- amorphous Ga-Zn-O with Ga:Zn = 5:1, Ga atom (bonded to 4 O; 3.72 Å from the defect) at an O vacancy (charge 0; the missing O was bonded to 3 Ga; nearest metals Ga at 1.5 Å, Ga at 1.6 Å, Ga at 2.3 Å, Ga at 3.4 Å and Ga at 3.4 Å): r2SCAN (remark: such values missed their lab check; a learned potential made the glass) ⁷¹Ga QCC (C_Q) 8.2 MHz, asymmetry parameter η of the electric field gradient tensor 0.81
- amorphous Ga-Zn-O with Ga:Zn = 2:1, Ga atom (bonded to 5 O; 3.46 Å from the defect) at an O vacancy holding two H (charge 0; as two H on metals; the missing O was bonded to 2 Ga and 2 Zn; nearest metals Zn at 1.7 Å, Ga at 2.0 Å, Ga at 2.2 Å, Zn at 2.4 Å and Zn at 3.5 Å): r2SCAN (remark: such values missed their lab check; a learned potential made the glass) ⁷¹Ga QCC (C_Q) -7.9 MHz, asymmetry parameter η of the electric field gradient tensor 0.46